{"formula": "adsorbate-free hexagonal La2O3(0001)", "case": "surface O atom (bonded to La, and to C of the adsorbate; 1.8 Å above the adsorbate-free surface's top heavy atom) beside intact adsorbed Mo(CO)6, adsorbed at an areal density of 0.83/nm²", "xc": "r²SCAN ΔSCF on r²SCAN+rVV10 geometries", "remark": "its lab check passed, but had no case like this; the substrate's O line converged slowly; a bond of the surface opens", "initial-state part of the O 1s shift (relative to the substrate's own line) [eV]": 1.25}